Computed values

## pair of neutral B and K atoms in vacuum, zero of energy at infinitely separated atoms, lowest electronic state obtained
scalar-relativistic LDA results
remark: not checked against measurements
interaction energy (0.7 Å apart): 113.0 eV
interaction energy (0.8 Å apart): 70.38 eV
interaction energy (0.9 Å apart): 43.40 eV
interaction energy (1 Å apart): 26.94 eV
interaction energy (1.1 Å apart): 17.04 eV
interaction energy (1.2 Å apart): 11.08 eV

## pair of neutral Al and Pd atoms in vacuum, zero of energy at infinitely separated atoms, lowest electronic state obtained
scalar-relativistic Hartree-Fock results
remark: not checked against measurements
interaction energy (1.1 Å apart): 61.42 eV
interaction energy (1.2 Å apart): 37.78 eV
interaction energy (1.3 Å apart): 23.16 eV
interaction energy (1.4 Å apart): 14.04 eV
interaction energy (1.5 Å apart): 8.286 eV
interaction energy (1.6 Å apart): 4.633 eV

## pair of neutral Ag and I atoms in vacuum, zero of energy at infinitely separated atoms, lowest electronic state obtained
scalar-relativistic r2SCAN results
remark: not checked against measurements
interaction energy (1.4 Å apart): 45.83 eV
interaction energy (1.5 Å apart): 28.99 eV
interaction energy (1.6 Å apart): 17.97 eV
interaction energy (1.8 Å apart): 5.831 eV
interaction energy (2 Å apart): 0.474 eV
interaction energy (2.2 Å apart): -1.779 eV

## pair of neutral Xe and Au atoms in vacuum, zero of energy at infinitely separated atoms, lowest electronic state obtained
scalar-relativistic LDA results
remark: not checked against measurements
interaction energy (0.4 Å apart): 8990.8 eV
interaction energy (0.45 Å apart): 6288.2 eV
interaction energy (0.5 Å apart): 4555.3 eV
interaction energy (0.6 Å apart): 2549.1 eV
interaction energy (0.7 Å apart): 1475.6 eV
interaction energy (0.8 Å apart): 889.8 eV

## an isolated pair of neutral Mo and Hf atoms, lowest electronic state found, relative to the separate atoms
scalar-relativistic CCSD(T) results
remark: not checked against measurements; lacks spin-orbit coupling, which matters here
interaction energy (1.2 Å apart): 75.14 eV
interaction energy (1.3 Å apart): 44.40 eV
interaction energy (1.4 Å apart): 25.34 eV
interaction energy (1.5 Å apart): 13.64 eV
interaction energy (1.6 Å apart): 6.683 eV
interaction energy (2 Å apart): -2.404 eV

## an isolated pair of neutral Nb and La atoms, lowest electronic state found, relative to the separate atoms
scalar-relativistic Hartree-Fock results
remark: not checked against measurements
interaction energy (0.8 Å apart): 649.3 eV
interaction energy (0.9 Å apart): 415.7 eV
interaction energy (1 Å apart): 274.0 eV
interaction energy (1.1 Å apart): 181.1 eV
interaction energy (1.2 Å apart): 120.8 eV
interaction energy (1.3 Å apart): 80.32 eV

## an isolated pair of neutral Se and Tl atoms, lowest electronic state found, relative to the separate atoms
scalar-relativistic Hartree-Fock results
remark: not checked against measurements; lacks spin-orbit coupling, which matters here
interaction energy (1.8 Å apart): 6.200 eV
interaction energy (2 Å apart): 1.492 eV
interaction energy (2.2 Å apart): -0.419 eV

## pair of neutral O and Ca atoms in vacuum, zero of energy at infinitely separated atoms, lowest electronic state obtained
scalar-relativistic PBE0 results
remark: not checked against measurements
interaction energy (0.35 Å apart): 1029.8 eV
interaction energy (0.4 Å apart): 751.0 eV
interaction energy (0.45 Å apart): 564.4 eV
interaction energy (0.5 Å apart): 426.4 eV
interaction energy (0.6 Å apart): 236.9 eV
interaction energy (0.7 Å apart): 130.1 eV

## pair of neutral Be and Mo atoms in vacuum, zero of energy at infinitely separated atoms, lowest electronic state obtained
scalar-relativistic r2SCAN results
remark: not checked against measurements
interaction energy (0.8 Å apart): 83.90 eV
interaction energy (0.9 Å apart): 51.74 eV
interaction energy (1 Å apart): 32.11 eV
interaction energy (1.1 Å apart): 20.37 eV
interaction energy (1.2 Å apart): 13.45 eV
interaction energy (1.3 Å apart): 9.195 eV

## pair of neutral Ba and Hf atoms in vacuum, zero of energy at infinitely separated atoms, lowest electronic state obtained
scalar-relativistic ωB97M-V results
remark: not checked against measurements; lacks spin-orbit coupling, which matters here
interaction energy (1.8 Å apart): 13.16 eV
interaction energy (2 Å apart): 5.616 eV
interaction energy (2.2 Å apart): 2.097 eV
interaction energy (2.4 Å apart): 0.662 eV
interaction energy (2.6 Å apart): 0.213 eV

## pair of neutral Be and Cs atoms in vacuum, zero of energy at infinitely separated atoms, lowest electronic state obtained
scalar-relativistic Hartree-Fock results
remark: not checked against measurements
interaction energy (2.6 Å apart): 1.204 eV
interaction energy (2.8 Å apart): 0.808 eV
interaction energy (3 Å apart): 0.586 eV
interaction energy (3.25 Å apart): 0.327 eV

## pair of neutral Mo and Ba atoms in vacuum, zero of energy at infinitely separated atoms, lowest electronic state obtained
scalar-relativistic ωB97M-V results
remark: not checked against measurements
interaction energy (0.35 Å apart): 8792.8 eV
interaction energy (0.4 Å apart): 6059.9 eV
interaction energy (0.45 Å apart): 4367.5 eV
interaction energy (0.5 Å apart): 3241.1 eV
interaction energy (0.6 Å apart): 1848.8 eV
interaction energy (0.7 Å apart): 1071.0 eV

## an isolated pair of neutral Na and Ba atoms, lowest electronic state found, relative to the separate atoms
scalar-relativistic r2SCAN results
remark: not checked against measurements
interaction energy (0.5 Å apart): 1150.5 eV
interaction energy (0.6 Å apart): 682.5 eV
interaction energy (0.7 Å apart): 419.2 eV
interaction energy (0.8 Å apart): 258.6 eV
interaction energy (0.9 Å apart): 163.8 eV
interaction energy (1 Å apart): 108.4 eV

## an isolated pair of neutral Cl and Nb atoms, lowest electronic state found, relative to the separate atoms
scalar-relativistic ωB97M-V results
remark: not checked against measurements
interaction energy (2 Å apart): -3.573 eV

## single gas-phase pair of neutral Sc atoms, zero of energy at infinitely separated atoms, lowest electronic state obtained
scalar-relativistic MP2 results
remark: not checked against measurements; far from CCSD(T), as second order isn't enough
interaction energy (1.4 Å apart): 14.01 eV

## pair of neutral Rb and Cd atoms in vacuum, zero of energy at infinitely separated atoms, lowest electronic state obtained
scalar-relativistic PBE0 results
remark: not checked against measurements
interaction energy (2.2 Å apart): 3.794 eV
interaction energy (2.4 Å apart): 2.289 eV
interaction energy (2.6 Å apart): 1.330 eV
interaction energy (2.8 Å apart): 0.734 eV
interaction energy (3 Å apart): 0.366 eV
interaction energy (3.25 Å apart): 0.105 eV

## an isolated pair of neutral Cr and Os atoms, lowest electronic state found, relative to the separate atoms
scalar-relativistic r2SCAN results
remark: not checked against measurements
interaction energy (0.3 Å apart): 10084.1 eV
interaction energy (0.35 Å apart): 6712.2 eV
interaction energy (0.4 Å apart): 4561.3 eV
interaction energy (0.45 Å apart): 3183.6 eV
interaction energy (0.5 Å apart): 2284.4 eV
interaction energy (0.6 Å apart): 1242.6 eV

## pair of neutral Ti and Fe atoms in vacuum, zero of energy at infinitely separated atoms, lowest electronic state obtained
scalar-relativistic r2SCAN results
remark: not checked against measurements; r2SCAN's free Ti atom has a configuration that isn't the lowest in CCSD(T)
interaction energy (0.8 Å apart): 151.7 eV
interaction energy (0.9 Å apart): 85.45 eV
interaction energy (1 Å apart): 47.64 eV
interaction energy (1.1 Å apart): 24.97 eV
interaction energy (1.2 Å apart): 11.47 eV
interaction energy (1.3 Å apart): 3.821 eV

## pair of neutral K and Rh atoms in vacuum, zero of energy at infinitely separated atoms, lowest electronic state obtained
scalar-relativistic CCSD(T) results
remark: not checked against measurements
interaction energy (0.35 Å apart): 4111.3 eV
interaction energy (0.4 Å apart): 2856.8 eV
interaction energy (0.45 Å apart): 2053.8 eV
interaction energy (0.5 Å apart): 1516.2 eV
interaction energy (0.6 Å apart): 876.7 eV
interaction energy (0.7 Å apart): 523.4 eV

## an isolated pair of neutral Fe and Ta atoms, lowest electronic state found, relative to the separate atoms
scalar-relativistic ωB97M-V results
remark: not checked against measurements; lacks spin-orbit coupling, which matters here
interaction energy (1.6 Å apart): 2.355 eV
interaction energy (1.8 Å apart): -0.023 eV

## pair of neutral Li and V atoms in vacuum, zero of energy at infinitely separated atoms, lowest electronic state obtained
scalar-relativistic PBE0 results
remark: not checked against measurements
interaction energy (0.3 Å apart): 694.6 eV
interaction energy (0.35 Å apart): 475.6 eV
interaction energy (0.4 Å apart): 336.2 eV
interaction energy (0.45 Å apart): 245.1 eV
interaction energy (0.5 Å apart): 183.9 eV
interaction energy (0.6 Å apart): 110.6 eV

## pair of neutral N and I atoms in vacuum, zero of energy at infinitely separated atoms, lowest electronic state obtained
scalar-relativistic LDA results
remark: not checked against measurements
interaction energy (0.2 Å apart): 6922.2 eV
interaction energy (0.25 Å apart): 4276.0 eV
interaction energy (0.3 Å apart): 2812.5 eV
interaction energy (0.35 Å apart): 1957.6 eV
interaction energy (0.4 Å apart): 1417.1 eV
interaction energy (0.45 Å apart): 1042.2 eV

## pair of neutral Ca and Zr atoms in vacuum, zero of energy at infinitely separated atoms, lowest electronic state obtained
scalar-relativistic MP2 results
remark: not checked against measurements
interaction energy (0.9 Å apart): 201.4 eV
interaction energy (1 Å apart): 131.1 eV
interaction energy (1.1 Å apart): 86.77 eV
interaction energy (1.2 Å apart): 57.66 eV
interaction energy (1.3 Å apart): 38.74 eV
interaction energy (1.4 Å apart): 26.07 eV

## pair of neutral Na and Y atoms in vacuum, zero of energy at infinitely separated atoms, lowest electronic state obtained
scalar-relativistic LDA results
remark: not checked against measurements
interaction energy (0.5 Å apart): 889.8 eV
interaction energy (0.6 Å apart): 508.0 eV
interaction energy (0.7 Å apart): 295.9 eV
interaction energy (0.8 Å apart): 182.0 eV
interaction energy (0.9 Å apart): 118.5 eV
interaction energy (1 Å apart): 80.54 eV

## pair of neutral He and Be atoms in vacuum, zero of energy at infinitely separated atoms, lowest electronic state obtained
scalar-relativistic Hartree-Fock results
remark: not checked against measurements
interaction energy (0.05 Å apart): 1802.0 eV
interaction energy (0.07 Å apart): 1173.9 eV
interaction energy (0.1 Å apart): 724.7 eV
interaction energy (0.125 Å apart): 528.4 eV
interaction energy (0.15 Å apart): 405.2 eV
interaction energy (0.2 Å apart): 262.0 eV

## an isolated pair of neutral H and Sc atoms, lowest electronic state found, relative to the separate atoms
scalar-relativistic Hartree-Fock results
remark: not checked against measurements
interaction energy (1.2 Å apart): 2.147 eV
interaction energy (1.3 Å apart): 0.872 eV
interaction energy (1.4 Å apart): -0.048 eV

## pair of neutral S and Lu atoms in vacuum, zero of energy at infinitely separated atoms, lowest electronic state obtained
scalar-relativistic Hartree-Fock results
remark: not checked against measurements
interaction energy (0.25 Å apart): 10553.3 eV
interaction energy (0.3 Å apart): 6696.2 eV
interaction energy (0.35 Å apart): 4473.3 eV
interaction energy (0.4 Å apart): 3103.9 eV
interaction energy (0.45 Å apart): 2201.9 eV
interaction energy (0.5 Å apart): 1581.8 eV

## pair of neutral Tc and Cs atoms in vacuum, zero of energy at infinitely separated atoms, lowest electronic state obtained
scalar-relativistic r2SCAN results
remark: not checked against measurements
interaction energy (0.8 Å apart): 657.6 eV
interaction energy (0.9 Å apart): 418.6 eV
interaction energy (1 Å apart): 272.9 eV

## pair of neutral Se and Ta atoms in vacuum, zero of energy at infinitely separated atoms, lowest electronic state obtained
scalar-relativistic PBE0 results
remark: not checked against measurements; lacks spin-orbit coupling, which matters here
interaction energy (1 Å apart): 192.7 eV
interaction energy (1.1 Å apart): 122.9 eV
interaction energy (1.2 Å apart): 79.29 eV
interaction energy (1.3 Å apart): 50.50 eV
interaction energy (1.4 Å apart): 31.45 eV
interaction energy (1.5 Å apart): 18.39 eV

## pair of neutral Ar and Xe atoms in vacuum, zero of energy at infinitely separated atoms, lowest electronic state obtained
scalar-relativistic MP2 results
remark: the same calculation in r2SCAN missed its lab check on noble gases' repulsion below 80 eV
interaction energy (1.5 Å apart): 36.11 eV
interaction energy (1.6 Å apart): 27.27 eV
interaction energy (1.8 Å apart): 15.75 eV
interaction energy (2 Å apart): 8.924 eV
interaction energy (2.2 Å apart): 4.931 eV
interaction energy (2.4 Å apart): 2.649 eV

## pair of neutral Sr and La atoms in vacuum, zero of energy at infinitely separated atoms, lowest electronic state obtained
scalar-relativistic MP2 results
remark: not checked against measurements; less sure, as one determinant describes the pair poorly
interaction energy (0.5 Å apart): 3004.9 eV
interaction energy (2.4 Å apart): 2.060 eV
interaction energy (2.6 Å apart): 1.456 eV
interaction energy (2.8 Å apart): 0.898 eV
interaction energy (3 Å apart): 0.534 eV

## pair of neutral Mg and Rb atoms in vacuum, zero of energy at infinitely separated atoms, lowest electronic state obtained
scalar-relativistic CCSD(T) results
remark: not checked against measurements
interaction energy (0.7 Å apart): 321.3 eV
interaction energy (0.8 Å apart): 202.1 eV
interaction energy (0.9 Å apart): 135.3 eV
interaction energy (1 Å apart): 94.77 eV
interaction energy (1.1 Å apart): 67.68 eV
interaction energy (1.2 Å apart): 48.58 eV